Simulation summary

At the rev-vdW-DF2 level, CHCC(CH)O adsorbed on Ir(100) (remark: this method missed its lab check) shows a formation energy w.r.t. CH4(g) + H2O(g) + H2(g) of 3.83 eV.